Calculated properties

r2SCAN+rVV10 run on Ge3S2Se2Te2 (P3m1), on the lattice of Hf3S2Se2Te2 finished: density of states within about 0.2 eV of the Fermi level = 0.380 states/eV per atom
r2SCAN+rVV10 run on Mn2FeGe (#216) finished: density of states within about 0.2 eV of the Fermi level = 0.547 states/eV per atom, mean Fermi velocity = 3.659 10⁵ m/s, spin polarisation near the Fermi level = 18.96 %, largest spin moment on one atom = 3.379 μB
DFT (PBEsol) run on WHfMoO6 (P312) finished: density = 9.110 g/cm³, mean distance to the nearest neighbour = 1.983 Å, lattice constant a = 5.061 Å, lattice constant c = 4.556 Å
r2SCAN meta-GGA run on CaAuAl (P4/nmm) finished: phonon-limited resistivity at 300 K = 15 μΩ cm